Computed values

HSE06+D3(BJ) gives YFClI (R3m, #160) a theoretical energy gap of 3.8 eV.
HISS gives Zn3Ag (P-6m2) a theoretical energy gap of 0.0 eV. Measurements on Ag0.25Zn0.75 (alloy, P63/mmc) find a band gap of 0 eV (a metal, no gap).
OFR2 gives Pt2B (P63/mmc) (+1.5% biaxial strain in the (0001) plane) a theoretical energy gap of 0.0 eV.
DFT-HSE06 gives Zn₃AsBr₂Cl (Pm, #6) a theoretical energy gap of 2.2 eV.
r2SCAN+rVV10+SOC predicts that Sn₄AsSbBr₂ (P2/m, #10) has a theoretical energy gap of 0.0 eV.
HISS gives La₂IrAg (P2₁/m, #11) a theoretical energy gap of 0.0 eV.
DFT (LDA) predicts that ordered Ga₀.₂Al₀.₈P₀.₄As₀.₆ (I-4m2, #119) (+1.5% uniaxial strain along [110]) has a theoretical energy gap of 1.4 eV.
GW (G0W0@r2SCAN) gives Sr₂AgO₂Cl (R-3m, #166) a theoretical energy gap of 4.6 eV.
DFT-HSE06 gives AgSn₂Te₃ (Immm, #71) (+3% uniaxial strain along [010]) a theoretical energy gap of 0.0 eV.
r2SCAN+D3(BJ)-ATM predicts that Rb₂AgRhH₆ (P-3m1, #164) (-4.5% biaxial strain in the (0001) plane) has a theoretical energy gap of 2.7 eV.
WC gives zinc-blende BeS (F-43m) a theoretical energy gap of 2.9 eV. Measurements on it find a band gap of 5.5 eV.
PBE0 predicts that tellurium(IV) oxide (TeO₂) (Fdd2, #43) (+3% biaxial strain in the (001) plane) has a theoretical energy gap of 4.8 eV. Measurements on unstrained TeO2 (α, P41212) find an optical gap of 3.75 eV.
HSE06+D3 predicts that antimonselite (antimony(III) selenide) has a theoretical energy gap of 1.4 eV. Experiment gives it a band gap of 1.2 eV (300 K).
DFT (LDA) predicts that PbSn2Te3 (Immm) has a theoretical energy gap of 0.0 eV.
HSE06+D3(BJ) predicts that ZrSSe (P3m1) (at 1.5 GPa) has a theoretical energy gap of 1.2 eV. Measurements on ZrSSe (P-3m1) find a band gap of 1.46 eV (single crystal, n-type, approximate).
DFT (LDA) gives ZrPtGa₂ (Cmcm, #63) a theoretical energy gap of 0.0 eV.